{"formula": "SrCaSn", "sg": "F4̄3m, No. 216", "xc": "HSEsol", "calculated direct gap E_g,dir [eV]": 1.020, "orientationally averaged effective hole mass (harmonic average) [m0]": 1.218}
{"formula": "Y₂PdAs₂", "sg": "P6₃mc, No. 186", "case": "(112̄0) face, 4.2-Å-thick slab", "xc": "HSE", "calculated direct gap E_g,dir [eV]": 1.294}
{"formula": "InGaNAs", "sg": "Pmc2₁, No. 26", "case": "(110) face, 6.6-Å-thick slab", "xc": "DFT-LDA", "calculated direct gap E_g,dir [eV]": 1.121}
{"formula": "K₃InBr₄", "sg": "I4/mmm, No. 139", "case": "(100) face, 13.1-Å-thick slab", "xc": "HSE03", "calculated direct gap E_g,dir [eV]": 3.447}
{"formula": "InSbS", "sg": "C2/m", "case": "sheet, 1 layer", "xc": "HSE06+D3", "calculated direct gap E_g,dir [eV]": 2.588}
{"formula": "RbKNaSb", "sg": "F4̄3m, No. 216", "case": "(110) face, 11.5-Å-thick slab", "xc": "WC", "calculated direct gap E_g,dir [eV]": 0.582}
{"formula": "RbAuS2", "sg": "P4/mbm", "case": "(101) surface, 14.5 Å film", "xc": "HSE12s", "calculated direct gap E_g,dir [eV]": 1.884}
{"formula": "Bi2InS4Cl", "sg": "C2/m", "case": "(010) surface, 9.7 Å film", "xc": "HSE", "calculated direct gap E_g,dir [eV]": 2.455}